DFT results

## rhombohedral calcium lanthanum niobium oxide (Ca<sub>2</sub>LaNbO<sub>6</sub>) [R3], +1% equibiaxial strain in (0001)
GAM results
mean electronic relative permittivity: 4.455
long-wavelength refractive index (mean over directions): 2.111
birefringence (extraordinary less ordinary index): -0.065

## monoclinic AgAlSnTe<sub>2</sub>S<sub>2</sub> [C2]
r²SCAN+rVV10 results
remark: doubtful: it includes the strain energy of another functional's geometry
formation energy: -0.51 eV per atom

## monoclinic RuPSe [P2<sub>1</sub>/c], +0.75% equibiaxial strain in (001)
r²SCAN results
lattice constant a: 5.980 Å
lattice constant b: 5.994 Å
lattice constant c: 6.009 Å
density: 7.032 g/cm³
mean distance to the nearest neighbour: 2.404 Å
shortest distance from P to its first shell of neighbours: 2.402 Å
measured: unstrained RuPSe (arsenopyrite type, P21/c): density 7.14 g/cm³ (298 K, X-ray density)

## tetragonal In<sub>2</sub>AlP<sub>2</sub>As [I-4m2], -1.6% equibiaxial strain in (001)
GGA-PBEsol results
calculated smallest direct gap: 0.869 eV

## triclinic AsPO<sub>2</sub>F<sub>6</sub> [P-1]
LDA results
remark: doubtful: it includes the strain energy of another functional's geometry
formation energy: -2.36 eV per atom

## ZnMnP [P4/nmm]
SOGGA results
volume: 12.7 Å³ per atom

## zinc-blende AlAs [F-43m], -0.75% biaxial strain in the (001) plane
SG4 results
energy relative to the unstrained cell: 0.884 meV/atom
mean in-plane stress, positive in tension: -0.810 GPa

## L10 AuCu [P4/mmm], -0.8% uniaxial deformation along [001]
revTPSS results
calculated band gap: 0.00 eV

## rhombohedral La-Pt-Al compound LaPt<sub>4</sub>Al<sub>3</sub> [R-3m], +2.25% equibiaxial strain in (11-20)
HSE results
calculated band gap: 0.00 eV

## orthorhombic In<sub>2</sub>O<sub>3</sub> (diindium trioxide) [Pbcn], +1.5% equibiaxial strain in (001)
MACE-MPA-0 (machine-learned potential) results
energy relative to the unstrained cell: 4.674 meV/atom
mean in-plane stress, positive in tension: 3.824 GPa

## tetragonal Sc-Ni-Ag compound Sc<sub>2</sub>NiAg [P4/mmm]
GGA-PBEsol results
formation energy: -0.40 eV per atom

## orthorhombic Mg<sub>2</sub>Cd<sub>2</sub>SeTe<sub>3</sub> [Fmm2]
r²SCAN results
remark: without LO-TO splitting
highest zone-center phonon frequency: 271 cm⁻¹

## hexagonal magnesium mercury iodide (MgHgI<sub>2</sub>) [P6<sub>3</sub>/mmc]
DD-r²SCANH results
calculated band gap: 4.57 eV

## orthorhombic Mn-Ni-Al compound MnNiAl<sub>2</sub> [Cmmm]
GGA-PBEsol results
calculated band gap: 0.00 eV

## monoclinic magnesium zinc oxide (Mg<sub>3</sub>Zn<sub>2</sub>O<sub>5</sub>) [C2/m]
r²SCAN results
formation energy: -2.40 eV per atom

## CsK3H4 [I4/mmm]
r²SCAN+D3(BJ) results
lowest optical phonon at the zone centre (negative if imaginary): 53.05 cm⁻¹
mean electronic relative permittivity: 2.696
long-wavelength refractive index (mean over directions): 1.642
birefringence (extraordinary less ordinary index): -0.009

## trigonal strontium magnesium phosphide (SrMg<sub>5</sub>P<sub>4</sub>) [P-3m1]
GGA-PBEsol results
hole mass (harmonic mean over directions): 0.303 m_e
shear modulus (Hill average): 34.43 GPa
Young's modulus (Hill average): 86.91 GPa
elastic constant C11: 111.7 GPa
elastic constant C12: 49.38 GPa

## WC-type NbN [P-6m2], -3% biaxial strain in the (10-10) plane, other dimensions held
GGA-PBEsol results
resistivity at 300 K: 19.0 μΩ cm
measured: unstrained NbN (fcc, Fm-3m): resistivity 78 μΩ cm

## trigonal Mg-Y-Zn compound Mg<sub>2</sub>Y<sub>3</sub>Zn [P-3m1]
PET-OMAD-S (machine-learned potential) results
elastic constant C44: 20.43 GPa
Poisson's ratio (Hill average): 0.280
longitudinal speed of sound in a polycrystal: 4.274 km/s
transverse speed of sound in a polycrystal: 2.361 km/s
elastic Debye temperature: 268.6 K

## tetragonal copper cadmium germanium selenide
r²SCAN+rVV10 results
volume: 22.8 Å³ per atom

## orthorhombic Ti-Nb-Ni compound TiNbNi [Ima2]
r²SCAN results
calculated band gap: 0.00 eV

## rhombohedral TiSi<sub>3</sub>C<sub>4</sub> [R3m]
PBEsol+DMFT results
largest lasting moment of a d shell in the paramagnet: 0.056 μB
largest instantaneous moment of a d shell: 1.466 μB

## Sn4CGe3 [Amm2]
GGA-PBEsol results
density of states within about 0.4 eV of the Fermi level: 0.310 states/eV per atom
highest zone-centre vibration of the computed cell: 469.5 cm⁻¹

## orthorhombic Sn<sub>2</sub>SiC<sub>3</sub> [Imm2]
GGA-PBEsol results
formation energy: 0.46 eV per atom

## hexagonal titanium niobium nitride (TiNb<sub>5</sub>N<sub>6</sub>) [P-62m]
HSEsol results
calculated band gap: 0.00 eV

## monoclinic W-Mo compound WMo [C2/m]
r²SCAN+SOC results
calculated band gap: 0.00 eV

## rhombohedral vanadium aluminum oxide (VAlO<sub>2</sub>) [R-3m]
GGA-PBEsol results
lowest optical phonon at the zone centre (negative if imaginary): 166.3 cm⁻¹

## InSbS3 [Cmc21], +2.4% uniaxial strain along [010]
r²SCAN+D3(BJ)-ATM results
calculated band gap: 0.91 eV

## orthorhombic magnesium nickel thorium nitride (MgNiTh<sub>2</sub>N<sub>4</sub>) [Pmm2], [001], [100] shear strain component = +3%
mTASK results
density of states within about 0.2 eV of the Fermi level: 0.149 states/eV per atom

## tetragonal cadmium mercury telluride (CdHg<sub>3</sub>Te<sub>4</sub>) [I-42m]
LAK results
calculated band gap: 0.00 eV

## monoclinic tantalum phosphide (TaP<sub>4</sub>) [C2/c]
GGA-PBEsol results
elastic Debye temperature: 415.8 K

## trigonal radium cadmium antimonide (RaCd<sub>2</sub>Sb<sub>2</sub>) [P-3m1], keeping the RaCd<sub>2</sub>As<sub>2</sub> lattice
r²SCAN results
remark: without LO-TO splitting
highest zone-center phonon frequency: 174 cm⁻¹